According to HSE06, a gallium vacancy paired with substitutional fluorine on the oxygen site in monoclinic Ga2O3 (charge 0, spin 1, on the Ga site with 4 O at a mean 1.84 Å and the O site with 3 Ga at a mean 1.91 Å, about C1 symmetry, nucleus: O with 2 Ga at 1.98 Å, with the most spin) has a net p spin on the atom (in its PAW sphere) of 0.737 electrons.
According to HSE06 on r²SCAN geometries, a Zn atom (bonded to 4 O; 3.94 Å from the defect) at interstitial H (charge +1; as a hydroxyl; nearest metals Ga at 2.3 Å, Ga at 2.7 Å, Zn at 2.7 Å, In at 2.8 Å and Zn at 3.0 Å) in a-InGaZnO4 cooled at a rate of 270 × 10¹² K/s (remark: such values missed their lab check; a learned potential made the glass) has a quadrupole coupling C_Q of ⁶⁷Zn of -25.5 MHz.
According to r²SCAN+rVV10, the reaction SiH2Cl2(g) → SiH2Cl* + Cl* (dissociative adsorption) at the two atoms of one dimer (bare Si and bare Si) on otherwise H-covered Si(001)-2×1, with one Sb atom in the nearest like top site that isn't bonded to the site (no H on Sb, 2.36 nm² cell) has a zero-point correction to the activation barrier (from the adsorbed state) of -0.01 eV, a zero-point correction to the transition-state energy (relative to the separated reactants) of 0.00 eV, a zero-point correction to the adsorption energy before reaction of 0.01 eV and a zero-point correction to the reaction energy (from the separated reactants to the product) of 0.02 eV.
According to RPBE on rescaled r²SCAN geometries, a freestanding 0.58-nm-diameter nanowire oriented along the [100] direction of orthorhombic TiSi2 in Fddd, orthorhombic (with a the shortest axis and c the longest, 9 atoms per repeat, as Ti3Si6) (remark: partly reconstructed from the ideal cut) has a density of states at the Fermi level (broadened, with the Fermi level inside its gap) of 0.0547 states/(eV atom).
At the HSE06 level, boron-doped wurtzite Al0.67Sc0.33N (4.17% of cation sites) (stress-free, one quasi-random Al30Sc16B2N48 cell) shows a longitudinal sound speed along c at open circuit of 8.87 km/s.
At the HSE06 on r²SCAN geometries level, Hf_Si at the (111) extrinsic stacking fault in cubic SiC in F-43m, cubic (charge 0) (remark: not checked against measurements) shows a segregation energy (on the site nearest the fault plane, negative if bound) of -0.207 eV.
According to r2SCAN, the recoil ejection of SiCl from the surface of Si(111), with one H on each top Si atom, then modified (added HCl: 0.9 per nm²) (kick along the outward normal to the group SiCl as a whole, which has 3 Si-Si bonds to the surface and whose Si lies 2.24 Å below the highest atom, 1.15 nm² cell at 0 K) (remark: this method missed its lab check on differences between elements' cohesive energies) has a frozen-atom removal energy (to take neutral SiCl far away with every atom frozen) of 6.30 eV.
At the r²SCAN ΔSCF on r²SCAN+rVV10 geometries level, a Cl atom (bonded to 2 Al; one of 2 alike) of gaseous aluminium trichloride dimer (Al2Cl6) (isolated molecule) (remark: its lab check passed, but lacked some of these elements) shows a core-level Cl 2p3/2 binding energy (from the vacuum level, calibrated to one measured line) of 207.52 eV, a core-level Cl 2p3/2 binding-energy shift (relative to Cl bonded to H in gaseous HCl) of 0.13 eV, an initial-state part of the Cl 2p3/2 shift (relative to Cl bonded to H in gaseous HCl) of 1.46 eV and a final-state (screening) part of the Cl 2p3/2 shift (relative to Cl bonded to H in gaseous HCl) of -1.33 eV.